At the DFT-HSE06 level, the potassium magnesium tin telluride K2MgSnTe4 in I-42m, No. 121 shows a calculated energy gap of 1.75 eV.

According to DFT-HSE06, the barium thorium titanium oxide Ba2ThTiO6 in P4/mmm, No. 123 has a calculated energy gap of 3.87 eV.

At the DFT-HSE06 level, SrLaMgRuO6 in Pc, No. 7 (remark: or more, without spin-orbit coupling) shows a mh* in the heaviest direction (HSE06) of 50 m₀.

At the r2SCANh level, the calcium molybdenum oxide Ca3MoO6 in P21/c, No. 14 shows a net spin moment of 0.00 μB/atom.

According to DFT-HSE06, In3AlO6 in R-3 has a calculated energy gap of 3.34 eV.

At the linear response in PBEsol level, the actinium palladium silicide AcPd2Si2 in C2/c, No. 15 shows an electron-phonon coupling strength of 0.49.

According to HSEsol, Ba4In2Te2S5 in P4/mbm has a clamped-ion dielectric permittivity ε(∞) of 5.79, a lowest zone-centre optical mode frequency of 50 cm⁻¹ and a highest zone-centre vibrational frequency including the LO shift of 366 cm⁻¹.

According to r2SCAN with independent particles and HSE06's gap, Sc2Ti2O7 in C2/m (gap: HSE06, wavelength: 589, thickness: 500) has a difference in optical absorption threshold between polarizations of 0.01 eV, an optical absorption coefficient α at 589 nm of 0.00 per μm, a maximum theoretical power conversion efficiency (PCE) of a solar absorber layer 500 nm thick of 0.0 %, a high-frequency dielectric constant ε∞ in the independent-particle approximation of 3.95 and a V-number of 31.8.

According to Boltzmann equation in r2SCAN+rVV10, Te2SeO7 in Pmn21, No. 31 has a coherence fraction κC/(κP + κC) at 300 K from r2SCAN BTE calculations of 15.11 %, a minimum over directions of the lattice thermal conductivity (LTC) at 300 K using r²SCAN with a dispersion correction of 1.31 W/mK, a mean fractional phonon linewidth ⟨Γ/ω⟩ at T = 300 K from vdW-corrected r²SCAN of 2.8 % and a r2SCAN BTE lattice thermal conductivity at 300 K, averaged over x, y and z of 1.63 W/mK.

At the PBE0 level, the hafnium tin oxide HfSnO4 in P2/c, No. 13 shows a heat of formation of -2.65 eV per atom.

According to AMSET without the carriers' screening of phonons (r2SCAN's bands fitted to HSE06's, with spin-orbit coupling), the sodium silver phosphide Na2AgP in Cmcm, No. 63 has an electron mobility at 600 K (AMSET) of 44 cm2/V·s, an AMSET-calculated power factor (PF) at 600 K, maximised over electron concentration of 11.5 μW/(cm K²), a Seebeck coefficient calculated with AMSET at 600 K and an electron concentration of 10¹⁹ cm⁻³ of -313 uV/K, a maximum figure of merit zT under electron doping at 600 K using an assumed lattice thermal conductivity of 0.48, an AMSET-calculated n-type mobility at 600 K along the axis with the second-highest mobility of 17 cm2/V·s and a polar optical phonon scattering rate of electrons in the pure crystal at 600 K of 133.2 per ps.

At the Boltzmann equation in the hybrid HSE06 level, Ca4PdO6 in R-3c shows a relative coherence contribution to the lattice thermal conductivity at 300 K (BTE, HSE06) of 15.48 %, a ratio of κL along the most conductive direction to that along the least conductive at 300 K (Boltzmann transport, HSE06) of 1.58, a κL along the lowest-κL direction (HSE06, 300 K) of 3.17 W/mK, an average phonon linewidth as a percentage of frequency at 300 K from a BTE calculation at the HSE06 level of 2.23 % and a HSE06-BTE ⟨κl⟩ at 300 K of 3.79 W/mK.

According to PBE0, the hafnium tin oxide Hf3SnO8 in P1, No. 1 has an average volume per atom of 11.7 Å³ per atom.

According to r2SCAN, harmonic, alpha-MgAgSb has a r2SCAN-calculated lowest optical vibrational frequency at Γ (minus sign for imaginary modes) of 16 cm⁻¹, a largest vibrational wavenumber at the Brillouin-zone centre (r2SCAN, LO shift omitted) of 246 cm⁻¹, a minimum r2SCAN phonon frequency at cell-doubling zone-boundary points (negative if imaginary) of 27 cm⁻¹, a r2SCAN imaginary soft-mode frequency (most negative value, 0 if none) of 0 cm⁻¹, a maximum phonon wavenumber at the r2SCAN level of 246 cm⁻¹ and a mode-averaged phonon frequency ω_avg from the r2SCAN meta-GGA of 121 cm⁻¹.

According to DFT-r2SCAN, the (11-20) surface of CaLuHg6 intermetallic in P-6m2, No. 187 (remark: perhaps lowered by a distortion) has a surface energy σ of 0.62 J m⁻².

According to r2SCAN with the gap of HSE06, with independent particles, the barium uranium oxide BaUO3 in Pnma, No. 62 has an Im(ñ) of the film at 248 nm of 0.21 and an optical constant n of the film at a wavelength of 248 nm of 2.07.

According to DFT-HSE06, Tl2ZnSnTe4 in I-42m has a calculated energy gap of 1.00 eV.

At the r2SCAN+rVV10 level, the copper beryllium gallium selenide CuBe2GaSe4 in I-4, No. 82 shows an average volume per atom of 19.1 Å³ per atom.

According to DFT-r2SCAN, ordered Mg0.75Hg0.25Te in P-43m, No. 215 has a r2SCAN electronic dielectric constant of 6.29.

At the DFT-r2SCAN level, the yttrium oxide Y4O in C2/c, No. 15 shows a max. atomic moment of 0.05 Bohr magnetons, a μ0M of 0.00 T and an absolute DOS spin polarization at EF of 0.00 %.

According to r2SCAN+U, Ba2SrCoV2F14 in C2/c, No. 15 has a phonon mean free path at 50% cumulative lattice thermal conductivity at 300 K (BTE, r2SCAN+U) of 7.3 nm and a 4-phonon to total scattering rate ratio τ_4ph⁻¹/τ_tot⁻¹ for heat-carrying modes (phonon BTE, r2SCAN+U, 300 K) of 14.9 %.

According to Boltzmann equation in r2SCAN+U, NiTi2O5 in C2/c (remark: without scattering by spins) has a ratio of κph along the most conductive direction to that along the least conductive (300 K, Boltzmann equation, r²SCAN+U) of 1.16, a lowest directional κL at 300 K (r2SCAN+U, phonon BTE) of 8.15 W/mK and a r2SCAN+U direction-averaged lattice thermal conductivity κL at 300 K of 8.66 W/mK.

At the DFT-r2SCAN level, the (1 0 0) surface of CaBe2Ge2-type SrPd2Sb2 shows a surface energy σ of 0.70 J m⁻².

According to r2SCAN+rVV10, the (1 1 1) surface of yttrium copper germanide Y2CuGe3 in Fmmm, No. 69 has a surface energy σ of 1.05 J m⁻².